[r²SCAN+rVV10] α-cristobalite SiO2(101) with 4.9 single silanols per nm², gain peak (mostly the antisymmetric C-H stretch of CH2 bonded to C and Ru) in the infrared difference spectrum (after less before, reacting groups only, field normal to the surface, 20 cm-1 line width) of the step O-H* + Ru(EtCp)(dmpd) → O-Ru(dmpd)* + EtCpH (dmpd = 2,4-dimethylpentadienyl), 1.6 nm² cell (remark: such values missed their lab check in r2SCAN+rVV10; the product may have lower forms): harmonic frequency = 3150 cm⁻¹
[DD-PBE0] interstitial H in amorphous In-Ga-Zn oxide (In:Ga:Zn = 10:1:1), 177-atom sample no. 5, Fermi level at the conduction band minimum, against ½H2 (remark: a learned potential made the glass; the activation energy is too high, to judge by measurements): formation plus migration energy for long-range diffusion, from the lowest-energy site, charge state +1 = -0.09 eV
[ωB97M-V//r²SCAN+rVV10] otherwise H-covered 4H-SiC(11-20), reaction H(g) + CH3* → CH4(g) (abstraction by a radical) at a surface Si atom, a neighbouring C bears H, 1.07 nm² cell (remark: not checked against measurements): product-complex energy relative to the separated reactants (products adsorbed, not yet desorbed) = -0.97 eV, desorption energy of the volatile product = 0.15 eV
[DFT-HSE06] ZnO, Cu–S defect pair (Cu_Zn–S_O), charge 0, spin 1/2, about Cs symmetry, nucleus: S with 1 Cu at 2.22 Å and 3 Zn at 2.25 to 2.26 Å, part of the defect, 2.22 Å from the atom with the most spin: ³³S NQCC = -6.86 MHz, asymmetry parameter η = 0.11, spin-up minus spin-down electron count in the atom's Voronoi cell = 0.117 electrons, PAW-sphere s spin population of the atom = 0.008 electrons, PAW-sphere p spin population of the atom = 0.074 electrons, N_d↑ − N_d↓ in the atom's PAW sphere = -0.001 electrons